{"compound": "amorphous Ga-Zn oxide (Ga:Zn = 2:1)", "system": "O atom (neighbours Ga at 1.89 Å (which has 3 O), Ga at 1.89 Å (4 O), Ga at 1.89 Å (3 O); 2.65 Å from the defect) at an O vacancy holding one H (charge 0; as H on metal; the missing O was bonded to 2 Ga and 1 Zn; nearest metals Zn at 1.9 Å, Ga at 2.0 Å, Ga at 2.5 Å, Ga at 2.7 Å and Ga at 3.2 Å)", "method": "HSE06 on r²SCAN geometries", "remark": "a learned potential made the glass; this form is never the stable one in HSE06", "net s spin on the atom (in its PAW sphere) [electrons]": 0.009, "net p spin on the atom (in its PAW sphere) [electrons]": 0.081}
{"compound": "amorphous Ga-Zn-O with Ga:Zn = 1:5", "system": "O atom (neighbours Ga at 1.89 Å (which has 4 O), Zn at 1.98 Å (4 O), Zn at 2.03 Å (4 O), Zn at 2.10 Å (3 O); 3.37 Å from the defect) at an O vacancy (charge +1; the missing O was bonded to 4 Zn; nearest metals Zn at 1.8 Å, Zn at 2.3 Å, Zn at 2.5 Å, Zn at 2.7 Å and Zn at 3.1 Å)", "method": "LAK on r²SCAN geometries", "remark": "a learned potential made the glass; it may ionize in a larger cell; this form is never the stable one in HSE06", "net s spin on the atom (in its PAW sphere) [electrons]": 0.009, "net p spin on the atom (in its PAW sphere) [electrons]": 0.029}